DFT results

According to Boltzmann equation in the hybrid HSE06, InGaO2 [Ima2] (temperature: 300, grain: 20) has an average κ_L at 300 K (HSE06, BTE) of 1.43 W m⁻¹ K⁻¹, a lattice thermal conductivity along the least conductive direction at 300 K (BTE, HSE06) of 1.26 W m⁻¹ K⁻¹, a κ_ph anisotropy ratio (max/min, 300 K, HSE06-BTE) of 1.32, an average fractional linewidth Γ/ω at T = 300 K from the HSE06 phonon BTE of 7.74 %, an off-diagonal fraction κ_OD/κ_L at 300 K from phonon Boltzmann transport at the HSE06 level of 22.28 % and an orientation-averaged phonon thermal conductivity at 300 K for a crystallite size of 20 nm, calculated with the HSE06 hybrid functional of 0.989 W m⁻¹ K⁻¹. At the GW (G₀W₀@r2SCAN) level, Ga4SnSb2Te [I-42m] (start: r²SCAN) shows a theoretical band gap of 0.85 eV.